Calculated properties

HSE06 + Boltzmann transport with a constant mean free path run on TiP-type HfP [P6₃/mmc], r²SCAN geometry (remark: not checked against measurements) finished: transverse orbital magnetoresistance Δρ/ρ (averaged over three axes, with field times mean free path at 100 T nm) = 4.6 %, transverse orbital magnetoresistance Δρ/ρ (averaged over three axes, with field times mean free path at 1000 T nm) = 120 %, longitudinal orbital magnetoresistance Δρ/ρ (averaged over three axes, with field times mean free path at 100 T nm) = 2.6 %, longitudinal orbital magnetoresistance Δρ/ρ (averaged over three axes, with field times mean free path at 1000 T nm) = 41 %